- N on O's site near the interface of amorphous SiO2 on amorphous InGaZnO4, 5.5 Å into the amorphous SiO2 from interface 1, at a site bonded to 2 Si: HSE06 (remark: one site in one model; a metastable level; includes a wider rearrangement of the stack; not converged with the cell's size; an unsure charge correction; this method missed its lab check) E(+5/+4) − EV, with EV of amorphous InGaZnO4 0.39 eV, E_CBM(a-InGaZnO4) − ε(+5/+4) 2.23 eV, E(+5/+4) − EV, with EV of amorphous SiO2 1.14 eV, E_CBM(a-SiO2) − ε(+5/+4) 6.34 eV, E(+4/+3) − EV, with EV of amorphous InGaZnO4 0.24 eV, E_CBM(a-InGaZnO4) − ε(+4/+3) 2.38 eV
- a-Al2O3/a-InGaZnO4 interface with a nearby aluminum vacancy, within non-crystalline Al2O3, 1.8 Å from interface no. 1: HISS (remark: one site in one model; a metastable level in HSE06; includes a wider rearrangement of the stack; the same calculation in HSE06 missed its lab check) E(-1/-2) − EV, with EV of amorphous InGaZnO4 2.14 eV, E(-2/-3) − EV, with EV of amorphous InGaZnO4 1.53 eV
- C replacing O, plus added H, near the interface of an amorphous HfO2 layer on amorphous InGaZnO4, within non-crystalline InGaZnO4, 3.7 Å from interface no. 2: TASK (remark: one site in one model; one charge is only metastable; the passivant doesn't stay bonded at the defect; includes a wider rearrangement of the stack; its depth differs with its charge; the same calculation in HSE06 missed its lab check) E(+5/+4) − EV, with EV of amorphous InGaZnO4 4.03 eV